Task: estimate the optB88-vdW result for tetragonal MgZr3Ti2 [P4/mmm, tetragonal].
Answer: DOS within ~0.4 eV of E_F 1.150 states/eV per atom

Task: estimate the DFT (LDA) result for tetragonal NiAu3 [I4/mmm, tetragonal].
Answer: DOS within ~0.4 eV of E_F 0.771 states/eV per atom

Q: What does DFT-PBEsol give for Zr on the Ca site (next to 4 Ag and 4 Zn) in tetragonal Ca3Ag2Zn [P4/mmm, tetragonal] (substituted fraction x = 1/12)?
A: The DOS within ~0.4 eV of E_F is 0.641 states/eV per atom.

Q: What does MS-B86bl give for rhombohedral Sc4Au3Sn [R-3m, rhombohedral]?
A: The DOS within ~0.4 eV of E_F is 0.656 states/eV per atom.

Q: What does DFT (r2SCAN) give for W on the Fe site in L12 Fe3Ga (substituted fraction x = 1/24)?
A: The DOS within ~0.4 eV of E_F is 0.485 states/eV per atom, the spin polarisation near the Fermi level is -17.69 %, the total magnetic moment per cell is 54.75 μB and the maximum spin magnetic moment on a single atom is 2.661 μB.

Task: estimate the DFT (r2SCAN) result for Mn on the Cu site (site 3 of 3) in monoclinic Pt6Cu5Al [C2/m, monoclinic] (substituted fraction x = 1/15).
Answer: DOS within ~0.4 eV of E_F 0.516 states/eV per atom, spin polarisation near the Fermi level 2.71 %, total magnetic moment per cell 4.497 μB and maximum spin magnetic moment on a single atom 3.975 μB

Task: estimate the MN15-L result for a neutral H interstitial in Ti3AuAl2 [P4/mmm] (24-atom cell).
Answer: DOS within ~0.4 eV of E_F 0.779 states/eV per atom

Task: estimate the DFT-PBEsol result for NbVMo2B4 [Amm2].
Answer: DOS within ~0.4 eV of E_F 0.415 states/eV per atom

Q: What does DFT (r2SCAN) give for Mg on the Ta site (6-fold site) in Ta4AlC3 MAX phase (Mg doping level: 12.5%)?
A: The DOS within ~0.4 eV of E_F is 0.240 states/eV per atom.

Q: What does vdW-DF2 give for Zr substituting for Y in Y2PtCu4Ga3 [P-4m2] (1 in 8)?
A: The DOS within ~0.4 eV of E_F is 0.549 states/eV per atom.

Task: estimate the HSE06+D3(BJ) result for monoclinic SnTiNb2S8 [Cm, monoclinic].
Answer: DOS within ~0.4 eV of E_F 0.269 states/eV per atom

Q: What does DFT-PBEsol give for Ge substituting for In in CaYAgIn [F-43m] (1 in 8)?
A: The DOS within ~0.4 eV of E_F is 0.523 states/eV per atom.

Q: What does r²SCAN+rVV10 give for Mo on the Ti site (site 1 of 3) in tetragonal Ti4CoCu3 [P4mm, tetragonal] (substituted fraction x = 1/16)?
A: The DOS within ~0.4 eV of E_F is 0.756 states/eV per atom.

Task: estimate the DFT (r2SCAN) result for a neutral vacancy on the Ga sublattice (next to 6 Mg and 3 Sc) in trigonal MgScGa [P31m, trigonal] (27-atom host supercell).
Answer: DOS within ~0.4 eV of E_F 0.437 states/eV per atom

Q: What does DFT-PBEsol give for N substituting for S in a sheet of NiSeS (12.5% N)?
A: The DOS within ~0.4 eV of E_F is 0.539 states/eV per atom.

Task: estimate the mBEEF result for a neutral vacancy on the As sublattice (site 1 of 4) in trigonal Zr3TiAs4 [P3m1, trigonal] (32-atom host supercell).
Answer: DOS within ~0.4 eV of E_F 0.467 states/eV per atom

Q: What does SOGGA give for Y on the vanadium site in L12 VPd3 (substituted fraction x = 1/8)?
A: The DOS within ~0.4 eV of E_F is 0.892 states/eV per atom, the spin polarisation near the Fermi level is 68.22 %, the total magnetic moment per cell is 7.215 μB and the maximum spin magnetic moment on a single atom is 1.307 μB.

Q: What does HISS+SOC give for cubic MnAl12 [Im-3, cubic]?
A: The DOS within ~0.4 eV of E_F is 0.213 states/eV per atom.

Q: What does vdW-DF-C09 give for a neutral vacancy on the Zn sublattice in tetragonal TaCu3Zn2 [P4/mmm, tetragonal] (24-atom host supercell)?
A: The DOS within ~0.4 eV of E_F is 0.474 states/eV per atom.

Q: What does AM05 give for O on the N site (next to 5 Sc and 1 Ti) in orthorhombic Sc3TiN4 [Cmmm, orthorhombic] (substituted fraction x = 1/16)?
A: The DOS within ~0.4 eV of E_F is 0.215 states/eV per atom.

Task: estimate the HSE12s result for Ni on the Co site (next to 4 Co and 8 Fe) in tetragonal Fe4Co3Pd [I4/mmm, tetragonal] (substituted fraction x = 1/12).
Answer: DOS within ~0.4 eV of E_F 0.285 states/eV per atom, spin polarisation near the Fermi level -28.83 %, total magnetic moment per cell 75.58 μB and maximum spin magnetic moment on a single atom 3.550 μB

Q: What does DFT-PBEsol give for Li on the Au site (site 2 of 2) in tetragonal MoPd12Au3 [P4/mmm, tetragonal] (substituted fraction x = 1/6)?
A: The DOS within ~0.4 eV of E_F is 1.033 states/eV per atom.

Q: What does DFT-PBEsol give for tetragonal Au2In3Sb [P-4m2, tetragonal]?
A: The DOS within ~0.4 eV of E_F is 0.371 states/eV per atom.

Task: estimate the AM05 result for rhombohedral Rh3Te8 [R-3, rhombohedral].
Answer: DOS within ~0.4 eV of E_F 0.360 states/eV per atom

Q: What does DFT (LDA) give for Sr3Si5 [P31m]?
A: The DOS within ~0.4 eV of E_F is 0.337 states/eV per atom.

Q: What does mBEEF give for N on the C site (site 1 of 3) in trigonal ZrTi5C6 [P-3m1, trigonal] (substituted fraction x = 1/24)?
A: The DOS within ~0.4 eV of E_F is 0.142 states/eV per atom.

Q: What does DFT (r2SCAN) give for a neutral Rh vacancy in Ta5NbRh2 [P-4m2] (32-atom cell)?
A: The DOS within ~0.4 eV of E_F is 0.737 states/eV per atom.

Q: What does vdW-DF-C09 give for tetragonal Nb3S2 [I4/mmm, tetragonal]?
A: The DOS within ~0.4 eV of E_F is 0.556 states/eV per atom.

Q: What does DFT-PBEsol give for triclinic Au5GaSn4 [P1, triclinic]?
A: The DOS within ~0.4 eV of E_F is 0.382 states/eV per atom.

Task: estimate the HSEsol result for neutral Se on the Sn site (site 1 of 3) in triclinic Sn5TeSe5 [P-1, triclinic] (33-atom host supercell).
Answer: DOS within ~0.4 eV of E_F 0.340 states/eV per atom

Task: estimate the DFT (r2SCAN) result for a neutral vacancy on the Ni sublattice in tetragonal Zr2RhNiCu2In2 [P-4m2, tetragonal] (32-atom host supercell).
Answer: DOS within ~0.4 eV of E_F 0.551 states/eV per atom

Q: What does hybrid DFT (HSE06) give for hexagonal Ta2V3Rh [P63/mmc, hexagonal]?
A: The DOS within ~0.4 eV of E_F is 0.644 states/eV per atom.